First-principles data

## BaAl2H8 [P4/mnc]
HSE06 results
computed band-gap energy: 3.35 eV